1. Ga5AlP2As4 [R3], neutral vacancy on the As sublattice (V(As)) (next to 1 Al and 3 Ga), 24-atom cell, from the pure elements: PET-OMat-S (machine-learned potential) defect formation energy 2.97 eV